When a 4-layer stack of H-MoTe2 in AbA CaC AbA BaB stacking (sites lettered from the bottom, anions in capitals) is calculated with r2SCAN+rVV10 (remark: not checked against measurements), the interlayer binding energy per interface is 21.95 meV Å⁻², the electrostatic potential step Δφ across the slab (vacuum above minus below) is -0.9 mV and the out-of-plane 2D polarization (positive upward) is -0.008 pC/m. When the reaction cyclo[C(CHCH3)CHCHCHCHCH]* → cyclo[C(CHCH2)CHCHCHCHCH]* + H* on Ru(0001) precovered with 2.0 CN per nm² (1.02 nm² cell) is calculated with r2SCAN+rVV10//rev-vdW-DF2 (remark: not checked against measurements), the reaction energy at infinite separation of the adsorbed species is -0.42 eV.